DFT results

With LDA on r²SCAN+rVV10 geometries, we obtain for a freestanding (001)-oriented HfO2 thin film 2 cation layers thick, cut from the ferroelectric orthorhombic Pca2_1 phase (polar axis along c, 2 × (O → 2 F) per face per 26 Å² cell, face polarity as cut) (remark: not checked against measurements) an energy of the crystal that it was cut from relative to the bulk monoclinic (P21/c) phase of 48.6 meV per cation.

With r²SCAN on r²SCAN+rVV10 geometries, we obtain for an isolated slab with 6 metal-atom layers built from bulk P42/nmc ZrO2 in the (001) orientation (indices referred to a 3.6 × 3.6 × 5.2 Å cell, in-plane lattice parameters optimized, as-cut areas used, clean surfaces) (remark: not checked against measurements) an energy of the crystal that it was cut from relative to the bulk monoclinic (P21/c) phase of 79.8 meV per cation.

With one-shot HSE06 on r²SCAN+rVV10 orbitals and geometries, we obtain for a freestanding (111)-oriented Hf0.5Zr0.5O2 thin film 3 cation layers thick, cut from the ferroelectric orthorhombic Pca2_1 phase (polar axis c, Hf and Zr in alternate planes, in-plane lattice relaxed, with areas as cut, bare) (remark: not checked against measurements) an energy of the crystal that it was cut from relative to the bulk monoclinic (P21/c) phase of 66.1 meV per cation.